Calculated properties

| compound | symmetry | experiment | theory | shear modulus [GPa] | Young's modulus of elasticity [GPa] |
|---|---|---|---|---|---|
| intermetallic LaGdAl4 | F-43m | - | r²SCAN | 57 | 137 |
| intermetallic Y6Ir5 | Immm | - | r²SCAN | 47 | 125 |
| As4Se4 (tetraarsenic tetraselenide) | P21/c | As4Se4 (amorphous): Young's modulus = 12.96 GPa | r²SCAN+D4 | 8 | 19 |
| Bi2SnSe4 | R-3m | - | r²SCAN+rVV10 | 23 | 56 |
| strontium silver germanide SrAgGe2 | Pnma | - | r²SCAN | 31 | 80 |
| copper germanide Cu5Ge | R32 | - | PBEsol | 47 | 129 |
| vanadium tin silicide V6SnSi | Pm-3 | - | r²SCAN | 71 | 190 |
| hafnium titanium niobium carbide HfTi7Nb8C16 | P-1 | - | r²SCAN | 209 | 504 |
| nickel gallium silicide Ni4Ga3Si | Im-3m | - | r²SCAN | 53 | 146 |
| manganese nickel rhodium silicide Mn16NiRh15Si16 | Cm | - | r²SCAN | 76 | 197 |
| intermetallic TiIr | Cmmm | - | r²SCAN | 81 | 220 |
| cadmium beryllium ruthenium telluride Cd31Be8RuTe40 | P1 | - | r²SCAN+rVV10 | 17 | 46 |
| intermetallic Mn2Ga3 | P4/m | - | r²SCAN | 58 | 144 |
| intermetallic Rh2Be2Zn | I4/mmm | - | r²SCAN | 88 | 230 |
| zinc cobalt aluminum oxide ZnCoAl4O8 | F-43m | - | r²SCAN+U | 105 | 270 |
| magnesium palladium antimonide Mg2Pd5Sb | Pbam | - | r²SCAN | 36 | 100 |